When Ge(C4H4O6)(OH)3(H2O)⁻ (aq) (distorted octahedral, singlet, ligand bound by 1 alcohol O and 1 carboxyl O, protonated at alcohol O and carboxyl O; ligand, in any protonation state: L-tartrate) is calculated with ωB97M-V/SMD//B3LYP-D4 with no outer waters, the Wiberg bond order from Ge to the ligand's alcohol O is 0.59, the Wiberg bond order of the Ge–O(carboxyl) bond is 0.43, the smallest Wiberg bond order among the Ge–OH bonds is 0.61, the maximum Ge–OH Wiberg bond index is 0.69 and the Wiberg bond index for Ge–O(aqua) is 0.18.